Calculated properties

Ca₃Mg₂Zn₉ in Immm by r²SCAN => plasma frequency 4.36 eV, Fermi-surface rms average of vF 6.15 ×10⁵ m/s, figure of merit ρ0λ 17.1 ×10⁻¹⁶ Ω m², minimum unscreened plasma frequency 4.05 eV, highest plasma frequency ωp in any direction 4.82 eV, best-axis ρλ 14.2 ×10⁻¹⁶ Ω m²
Y₂Ti₄Ga₃N₃ in C2/c by r²SCAN => plasma frequency 2.52 eV, Fermi-surface rms average of vF 2.71 ×10⁵ m/s, figure of merit ρ0λ 22.3 ×10⁻¹⁶ Ω m², minimum unscreened plasma frequency 1.61 eV, highest plasma frequency ωp in any direction 3.07 eV, best-axis ρλ 15.9 ×10⁻¹⁶ Ω m²
θ-iron carbide by r²SCAN => plasma frequency 3.38 eV, Fermi-surface rms average of vF 2.72 ×10⁵ m/s, figure of merit ρ0λ 14.5 ×10⁻¹⁶ Ω m², minimum unscreened plasma frequency 3.32 eV, highest plasma frequency ωp in any direction 3.46 eV, best-axis ρλ 12.8 ×10⁻¹⁶ Ω m²
La₂MnGa₆ in Fm3̄m by r²SCAN => plasma frequency 4.19 eV, Fermi-surface rms average of vF 6.36 ×10⁵ m/s, figure of merit ρ0λ 19.2 ×10⁻¹⁶ Ω m², degree of transport spin polarisation -8 %
Sc₃Ni₂ in R3̄ by r²SCAN => plasma frequency 1.74 eV, Fermi-surface rms average of vF 1.28 ×10⁵ m/s, figure of merit ρ0λ 22.7 ×10⁻¹⁶ Ω m², minimum unscreened plasma frequency 1.61 eV, highest plasma frequency ωp in any direction 1.98 eV, best-axis ρλ 17.8 ×10⁻¹⁶ Ω m²
LuNiGa₂ in Cmcm by r²SCAN => plasma frequency 4.23 eV, Fermi-surface rms average of vF 5.69 ×10⁵ m/s, figure of merit ρ0λ 16.5 ×10⁻¹⁶ Ω m², minimum unscreened plasma frequency 3.45 eV, highest plasma frequency ωp in any direction 5.06 eV, best-axis ρλ 11.6 ×10⁻¹⁶ Ω m²
Y₂In₃SnTe₆ in C2/m by r2SCAN+rVV10 => plasma frequency 2.02 eV, Fermi-surface rms average of vF 4.12 ×10⁵ m/s, figure of merit ρ0λ 54.8 ×10⁻¹⁶ Ω m², minimum unscreened plasma frequency 1.69 eV, highest plasma frequency ωp in any direction 2.31 eV, best-axis ρλ 45.3 ×10⁻¹⁶ Ω m²
NdCdTl in P63/mmc by r²SCAN => plasma frequency 3.53 eV, Fermi-surface rms average of vF 5.10 ×10⁵ m/s, figure of merit ρ0λ 22.1 ×10⁻¹⁶ Ω m², minimum unscreened plasma frequency 3.52 eV, highest plasma frequency ωp in any direction 3.54 eV, best-axis ρλ 19.3 ×10⁻¹⁶ Ω m²
Mo₃Se₄ in R3̄ by r²SCAN => plasma frequency 0.98 eV, Fermi-surface rms average of vF 1.44 ×10⁵ m/s, figure of merit ρ0λ 83.5 ×10⁻¹⁶ Ω m², minimum unscreened plasma frequency 0.70 eV, highest plasma frequency ωp in any direction 1.09 eV, best-axis ρλ 70.5 ×10⁻¹⁶ Ω m²
Mo₄Rh₃Pt₂ in C2/m by r²SCAN => plasma frequency 4.71 eV, Fermi-surface rms average of vF 4.24 ×10⁵ m/s, figure of merit ρ0λ 10.3 ×10⁻¹⁶ Ω m², minimum unscreened plasma frequency 4.11 eV, highest plasma frequency ωp in any direction 5.30 eV, best-axis ρλ 8.30 ×10⁻¹⁶ Ω m²
Sc₄Rh₃Pd in P4/mmm by r²SCAN => plasma frequency 4.63 eV, Fermi-surface rms average of vF 5.99 ×10⁵ m/s, figure of merit ρ0λ 14.6 ×10⁻¹⁶ Ω m², minimum unscreened plasma frequency 3.65 eV, highest plasma frequency ωp in any direction 6.14 eV, best-axis ρλ 9.28 ×10⁻¹⁶ Ω m²
Gd₂VZnAs₂O₂ in P4̄m2 by r²SCAN => plasma frequency 1.84 eV, Fermi-surface rms average of vF 2.73 ×10⁵ m/s, figure of merit ρ0λ 43.5 ×10⁻¹⁶ Ω m², minimum unscreened plasma frequency 0.56 eV, highest plasma frequency ωp in any direction 2.22 eV, best-axis ρλ 30.4 ×10⁻¹⁶ Ω m²
Ir₂Cu in P3̄m1 by r²SCAN => plasma frequency 7.47 eV, Fermi-surface rms average of vF 6.53 ×10⁵ m/s, figure of merit ρ0λ 6.02 ×10⁻¹⁶ Ω m², minimum unscreened plasma frequency 7.05 eV, highest plasma frequency ωp in any direction 7.67 eV, best-axis ρλ 5.80 ×10⁻¹⁶ Ω m²
Mg4PdZn in I422 by r²SCAN => plasma frequency 6.31 eV, Fermi-surface rms average of vF 8.89 ×10⁵ m/s, figure of merit ρ0λ 11.8 ×10⁻¹⁶ Ω m², minimum unscreened plasma frequency 5.96 eV, highest plasma frequency ωp in any direction 6.47 eV, best-axis ρλ 11.3 ×10⁻¹⁶ Ω m²
Ag₂InS₃ in Cc by r²SCAN => plasma frequency 2.29 eV, Fermi-surface rms average of vF 2.93 ×10⁵ m/s, figure of merit ρ0λ 29.7 ×10⁻¹⁶ Ω m², minimum unscreened plasma frequency 1.93 eV, highest plasma frequency ωp in any direction 2.75 eV, best-axis ρλ 20.3 ×10⁻¹⁶ Ω m²
Cu3Al2 in R-3m by r²SCAN => plasma frequency 7.45 eV, Fermi-surface rms average of vF 12.8 ×10⁵ m/s, figure of merit ρ0λ 11.5 ×10⁻¹⁶ Ω m², minimum unscreened plasma frequency 6.93 eV, highest plasma frequency ωp in any direction 7.69 eV, best-axis ρλ 10.8 ×10⁻¹⁶ Ω m²